MnCoLa₂O₆ (112̄0) (space group No. 148), 5.5 Å thick film by HSE06 → calculated E_gap 1.8 eV
CdLiCsO₂ (space group No. 2) by PBEsol (remark: doubtful: it relaxed to a cell whose proportions differ from the given one's by over 8%) → polycrystalline transverse sound velocity 1.590 km s⁻¹, elastic Debye temperature θD 207.3 K
Cu3Pt2Ag4 (space group Fmm2) by MACE-MPA-0 (machine-learned potential) → K0 115 GPa
InAlTe3 (space group Cc), (010) surface, 19.3 Å film by PET-OMAD-S (machine-learned potential) → surface energy γ 0.3 J m-2
BiIrSc (space group No. 216) by HSE06 (remark: doubtful: it includes the strain energy of another functional's geometry) → E_form -0.8 eV per atom
AgGa6Sn (space group P4/mmm), Mg substituting for Ag, 1 in 4 by PET-MAD-S 1.6 (machine-learned potential) → substitution energy E_sub -0.3 eV
V₃Ag₂S₆Te (101̄0) (space group No. 189), 9.4 Å thick film by PBEsol → surface energy γ 1.2 J m-2
YC₃O₆H₃ (space group No. 160), nitrogen on the oxygen site (N_O) (2-fold site), 1 of 12 replaced by HSE06 → calculated width of the largest electronic gap close to EF 3.354 eV, calculated ε(lowest unoccupied) − ε(highest occupied) 3.354 eV, M_tot per cell 1 Bohr magnetons, max. atomic spin moment ms 0.434 Bohr magnetons
PtCo₂Te₆ (space group No. 162) by PBEsol → K0 65 GPa
NiVBaP₂ (100) (space group No. 119), 7.7 Å thick film by PBEsol → net spin moment 0.2 Bohr magnetons per atom
Zr₅S₂ (space group No. 15) by r2SCAN → cell parameter a 13.93 Å, lattice parameter b 6.184 Å, c lattice constant 6.441 Å, ρ 6.284 g/cc, mean nearest-neighbour distance 2.603 Å, angle β between the conventional lattice vectors a and c 97.56 deg
Al₄GaAs₄Sb (space group No. 119) by PET-MAD-S 1.6+D3(BJ) (machine-learned potential) → E_form -0.5 eV per atom